Simulation summary

1. ScB3N4 [P-6m2]: PBE+D3(BJ) density of states within about 0.2 eV of the Fermi level 0.266 states/eV per atom